Calculations on rhombohedral Ca2Pd3Ag [No. 166] with optPBE-vdW yield a formation energy of -0.6 eV atom⁻¹.
Calculations on Rh3Pd [P4/mmm] with PET-OMat-S (machine-learned potential) yield a formation energy of 0.0 eV atom⁻¹.
Calculations on trigonal RbCdBiBr6 [No. 149] with LDA (remark: doubtful: it relaxed to a cell whose proportions differ from the given one's by over 8%) yield a formation energy of -1.3 eV atom⁻¹.
With r²SCAN+D3(BJ), we obtain for a 2D form of monoclinic N2SI2 [No. 14] (1 monolayer) a formation energy of 0.5 eV atom⁻¹.
Calculations on NaAg2Bi3ZrS8 [C2/m] with MACE-MPA-0 (machine-learned potential) yield a formation energy of -0.6 eV atom⁻¹.
Calculations on TaPt8 [I4/mmm] with PET-OMat-S (machine-learned potential) yield a formation energy of -0.4 eV atom⁻¹.
With PBEsol, we obtain for tetragonal Nb2Ru3Al [No. 123] a formation energy of -0.4 eV atom⁻¹.
Calculations on cubic Zr4Fe3RuCo16 [No. 215] with r²SCAN yield a formation energy of -0.2 eV atom⁻¹.
Calculations on Sc6Au5Ga [Cmmm] with MACE-MPA-0 (machine-learned potential) yield a formation energy of -0.8 eV atom⁻¹.
Calculations on tetragonal Ni5Au4 [No. 139] with MACE-MPA-0 (machine-learned potential) yield a formation energy of 0.1 eV atom⁻¹.
With r²SCAN+D3(BJ), we obtain for Ca2W2N5 [C2/m] a formation energy of -1.0 eV atom⁻¹.
With LAK, we obtain for Hf4IrRh3As4 [P-43m] a formation energy of -1.0 eV atom⁻¹.
Calculations on monoclinic BaH2O7Cl2 [No. 15] with HSE06 yield a formation energy of -0.8 eV atom⁻¹. When BaH2O7Cl2 (C2/c) is measured, the formation enthalpy is -1048 kJ/mol (monoclinic).
Calculations on tetragonal FePdNi [No. 107] with PET-OMat-S (machine-learned potential) yield a formation energy of 0.0 eV atom⁻¹.
With LDA, we obtain for W4Mo4SeSTe14 [P1] (remark: doubtful: it includes the strain energy of another functional's geometry) a formation energy of -0.3 eV atom⁻¹.
Calculations on cubic Hf6InGaN [No. 216] with PET-OMat-S (machine-learned potential) yield a formation energy of -0.5 eV atom⁻¹.
With MS0, we obtain for tetragonal Li2AcBS4 [No. 121] (remark: doubtful: it includes the strain energy of another functional's geometry) a formation energy of -1.5 eV atom⁻¹.
Calculations on monoclinic Sc4In4Te3Se5 [No. 8] with MS1 (remark: doubtful: it includes the strain energy of another functional's geometry) yield a formation energy of -1.1 eV atom⁻¹.
Calculations on Al5AsP3Sb [Cm] with r²SCAN yield a formation energy of -0.6 eV atom⁻¹.
With r²SCAN+rVV10, we obtain for orthorhombic RbKPtTe2 [No. 44] (remark: doubtful: it includes the strain energy of another functional's geometry) a formation energy of -0.9 eV atom⁻¹.
Calculations on Zr3Ti3Ta2N2 [Fmmm] with r²SCAN+SOC yield a formation energy of -0.8 eV atom⁻¹.
Calculations on Na2HgSe2 [I4/mmm] with SCAN (remark: doubtful: it includes the strain energy of another functional's geometry) yield a formation energy of -0.9 eV atom⁻¹.
With HSE06+D3(BJ), we obtain for In3GaTeSe3 [Pm] (remark: doubtful: it includes the strain energy of another functional's geometry) a formation energy of -0.5 eV atom⁻¹.
Calculations on monoclinic Al3BAs2P2 [No. 8] with GAM yield a formation energy of 0.2 eV atom⁻¹.
Calculations on monoclinic La5P4Sb [No. 12] with HSE06 (remark: doubtful: it includes the strain energy of another functional's geometry) yield a formation energy of -1.7 eV atom⁻¹.
With PET-OMat-S (machine-learned potential), we obtain for rhombohedral BaRhAg2In4 [No. 166] a formation energy of -0.3 eV atom⁻¹.
With PBEsol+D3, we obtain for orthorhombic Hg4ZnSe2Te3 [No. 44] (remark: doubtful: it includes the strain energy of another functional's geometry) a formation energy of -0.2 eV atom⁻¹.
With MACE-MPA-0 (machine-learned potential), we obtain for orthorhombic CoAg3Al4 [No. 21] a formation energy of 0.0 eV atom⁻¹.
Calculations on monoclinic Mo2Cr3C2 [No. 12] with LDA (remark: doubtful: it includes the strain energy of another functional's geometry) yield a formation energy of -0.1 eV atom⁻¹.
With optB88-vdW, we obtain for monoclinic TaPtSe3Te [No. 8] (remark: doubtful: it includes the strain energy of another functional's geometry) a formation energy of -0.4 eV atom⁻¹.
Calculations on rhombohedral CsO3Br [No. 160] with LDA (remark: doubtful: it includes the strain energy of another functional's geometry) yield a formation energy of -1.0 eV atom⁻¹. In experiments on it, the formation enthalpy is -0.779 eV/atom (hexagonal).
Calculations on tetragonal MnFe4Al3 [No. 123] with r²SCAN (remark: doubtful: it relaxed to a cell whose proportions differ from the given one's by over 8%) yield a formation energy of -0.1 eV atom⁻¹.